compound & symmetry & system & functional & remark & result \\
\hline
low-density a-InGaZnO$_{4}$ (ρ = 5.24 g/cm³) & - & Ga atom (bonded to 4 O at 1.86 to 1.93 Å), defect-free, quenched sample 5 & LAK on r2SCAN geometries & such values missed their lab check; a learned potential made the glass & C_Q (e²qQ/h) of ⁷¹Ga 22.5 MHz \\
amorphous SiO2 with 4.1 OH per nm² & - & reaction O-[C3H9Si]* + Mo(NtBu)2(NMe2)2 → O-Mo(NtBu)2(NMe2)* + [C3H9Si]NMe2 (Mo(NtBu)2(NMe2)2 = bis(tert-butylimido)bis(dimethylamido)molybdenum) at a full inhibitor layer of (dimethylamino)trimethylsilane (bound by SiMe3(NMe2) + H* → SiC3H9* + C2H7N; 2.8 per nm²), 1.45 nm² cell & rev-vdW-DF2//r2SCAN+rVV10 & not checked against measurements; one patch of a glass that a learned potential made; the slab has a lower form & adsorbed-product state energy with respect to the isolated reactants 1.50 eV; ΔE$_{r}$ for non-interacting reactants going to non-interacting products 0.16 eV \\
CHC adsorbed on the Mo(110) surface precovered with 10.7 × 10^14 O atoms/cm² & - & 1.12 nm² cell & r2SCAN+rVV10//rev-vdW-DF2 & the same calculation in rev-vdW-DF2 missed its lab check on clean surfaces; the layer has a lower arrangement that the search missed & E$_{form}$ using CH$_{4}$ gas and H$_{2}$ gas as references 2.34 eV; change in adsorption energy relative to the clean surface (positive = weaker binding) 1.16 eV \\
gas-phase dissociation Ni(OMe)⁺ → Ni + OCH3⁺ (rearranged) & - & - & ωB97M-V//ωB97X-D3(BJ) & not checked against measurements; the double hybrid and the other functionals disagree & dissociation energy (T = 0 K) 2.09 eV \\
amorphous Al$_{2}$O$_{3}$ with 7.2 F/nm² & - & reaction Al(HCOO)2* + F* + HCOOH(g) → Al(HCOO)3* + HF(g) at a top Al atom (originally bonded to 2 O and 2 F), 1.11 nm² cell & ωB97M-V//r2SCAN+rVV10 & not checked against measurements; a state may be metastable; one patch of a glass that a learned potential made; the surface is metastable, as it has a lower form & reaction energy ΔE for taking up the ligand -0.20 eV \\
a single Ru adatom at a B step (with a triangular microfacet), with Ag in every third site of its edge, of Ru(0001) & - & - & GGA-PBEsol & the same calculation in r2SCAN+rVV10 missed its lab check on metal adatoms; functionals disagree on its spin; the added element's arrangement is assumed; one such structure, met by chance & adsorption energy vs. the gas-phase atom in the incorporated or restructured geometry -7.717 eV \\
gaseous SnCl2(OH)⁺ & - & singlet, cation of: dichloro(hydroxo)tin & ωB97X-D3(BJ) & - & Hirshfeld charge on Sn 0.97 e; least positive chlorine partial atomic charge (Hirshfeld) 0.03 e; maximum Cl partial atomic charge (Hirshfeld) 0.05 e; Hirshfeld partial charge of the OH fragment -0.05 e \\
monoclinic HfO$_{2}$ & - & Ru$_\text{Hf}$ defect, net spin 1 μB at charge -3 and 0 μB at charge -4, in a metastable form at charge -3 & HISS & one charge is never the lowest (negative U); a lower electronic state was found; such values missed their lab check & energy released on relaxing charge state -3 from the equilibrium geometry of charge state -4 to its own 1.88 eV; energy released on relaxing charge state -4 from the equilibrium geometry of charge state -3 to its own 2.01 eV \\
amorphous In-Ga-Zn oxide (In:Ga:Zn = 5:1:6) & - & O atom (neighbours Zn at 1.95 Å (which has 4 O), Zn at 1.97 Å (4 O), In at 2.03 Å (5 O); 2.95 Å from the defect) at an O vacancy holding one H (charge -1; as H on metal; the missing O was bonded to 1 In, 1 Ga and 1 Zn; nearest metals Ga at 1.6 Å, In at 2.2 Å, Zn at 2.9 Å, In at 3.3 Å and In at 3.5 Å) & r²SCAN & such values missed their lab check; a learned potential made the glass; it may ionize in a larger cell; metals trap two of the electrons, and in HSE06 such forms are almost never as stable as charge +1; the sign means little, as η is near 1 & nuclear quadrupole coupling constant C_Q of ¹⁷O 4.62 MHz; EFG tensor asymmetry 0.92 \\
SiCl$_{2}$(CH$_{3}$)$_{2}$(ads) → SiCl$_{2}$CH$_{3}$(ads) + CH$_{3}$(ads) on Ir(111) & - & - & harmonic transition-state theory on optB88-vdW//rev-vdW-DF2 & the same calculation in rev-vdW-DF2 missed its lab check on barriers; a lower path, on which other bonds change too, may exist; further bonds break past the saddle & log10(k$_{1}$/s⁻¹), forward step, T = 200 °C -0.9; log10(k$_{1}$/s⁻¹), forward step, T = 300 °C 1.3; log10(k$_{1}$/s⁻¹), forward step, T = 400 °C 2.8; log10 of the site-normalized backward rate constant in s⁻¹ at unit coverages, 300 °C -7.4; log10 γ at 300 °C, γ = reaction probability per gas-surface collision -9.5 \\
rs-Al$_{0.75}$Sc$_{0.25}$N with 18.8% Si and 6.25% charge-compensating vacancies on the cation sites & - & stress-free, one quasi-random Al24Sc12Si9N48 cell & r2SCAN+rVV10 & - & mean atomic charge of Al from Bader analysis 2.52 e; mean atomic charge of Sc from Bader analysis 1.90 e; mean atomic charge of Si from Bader analysis 3.10 e; mean atomic charge of N from Bader analysis -2.32 e \\
c-Si & - & C$_\text{i}$–H$_\text{i}$ complex, charge -1, C1 symmetry, local vibrational mode: the 2nd highest of 6, a bend or wag of H across its bond to C & r²SCAN & - & harmonic vibrational frequency shift on substituting ¹³C for the defect's ¹²C -4.1 cm-1 \\
α-Si$_{3}$N$_{4}$ & - & C$_\text{N}$ defect, on the 2a site with 3 Si neighbours at a mean 1.73 Å & DD-RSH-CAM & this method missed its lab check on levels & zero-phonon line (ZPL) for electron capture at q = 0 3.96 eV; relaxation energy for electron capture in charge state 0 0.90 eV; average vibrational quantum for electron capture by a centre of charge 0 95 meV; Huang–Rhys factor (lower bound) for electron capture in the 0 charge state 9.5; classical energy barrier to non-radiative electron capture by the defect in charge state 0 2.59 eV; peak emission energy E$_{em}$ for electron capture at charge 0 (if radiative) 3.06 eV \\
amorphous In-Ga-Zn oxide (In:Ga:Zn = 2:1:1) & - & In atom (bonded to 6 O at 2.07 to 2.41 Å), defect-free, quenched sample 5 & r2SCAN with semicore states & such values missed their lab check, which had only other elements; a learned potential made the glass & ¹¹⁵In NQCC (C_Q) 302 MHz \\
defect complex of W_In and H near the interface of amorphous HfO$_{2}$ on amorphous In$_{3}$GaZn$_{2}$O$_{8}$ & - & 3.0 Å into the amorphous In3GaZn2O8 from interface 1 & HSE & one site in one model; shallow levels aren't counted; the passivant doesn't stay bonded at the defect & only stable charge state within the gap of amorphous In$_{3}$GaZn$_{2}$O$_{8}$ 4 e \\
Pd$_{2}$Si & No. 189 & N$_\text{i}$ defect, most stable site, N next to 2 Si, N taken from N2 gas & r²SCAN & not checked against measurements & heat of solution without zero-point correction 1.95 eV; dissolution energy including zero-point vibrational energy 1.94 eV \\